{"compound": "amorphous InGaZnO4 (cooled at 270 K/ps)", "system": "O atom (bonded to 1 In, 1 Ga and 2 Zn; 3.77 Å from the defect) at an O vacancy holding one H (charge -1; as H on metal; the missing O was bonded to 1 In, 1 Ga and 2 Zn; nearest metals Ga at 1.9 Å, In at 2.2 Å, Zn at 2.2 Å, Zn at 2.7 Å and Zn at 3.6 Å)", "method": "LAK on r2SCAN geometries", "remark": "such values missed their lab check; a learned potential made the glass; it may ionize in a larger cell; metals trap two of the electrons, and in HSE06 such forms are almost never as stable as charge +1", "¹⁷O NMR quadrupolar coupling parameter C_Q [MHz]": -2.38}
{"compound": "BO on Ir(111)", "method": "optB88-vdW//rev-vdW-DF2", "remark": "the same calculation in rev-vdW-DF2 missed its lab check", "ΔEf (vs. BH₃(g), H₂O(g), H₂(g)) [eV]": -2.05}